DFT results

[r2SCAN molecular dynamics] disilicon dinitride oxide, PKA on the N sublattice, single 20.6 eV recoil event, 200-atom sinoite supercell with a > b > c at 0 K, struck atom 3-fold coordinated by Si, momentum along [-0.82 0.89 1], at 38° to the direction of a bonded atom, initial line of flight passing 1.0 Å from the O atom 2.5 Å ahead: number of surviving N vacancies = 1, number of surviving O vacancies = 0.00, number of surviving Si vacancies = 0.00, number of surviving interstitials, off-site atoms and antisites = 2, number of same-species replacements = 0.00, final displacement of the primary knock-on atom = 3.2 Å